| Crystal | Space group | Functional | Peak entropy change in 5 T per volume [mJ/(cm³ K)] | Peak entropy change in 5 T [J/(kg K)] |
|---|---|---|---|---|
| orthorhombic Cr1 Mn1 Na1 O4 | Imma | classical Monte Carlo in a field (on HSE06's couplings and r²SCAN+U's moments) | 86 | 20.4 |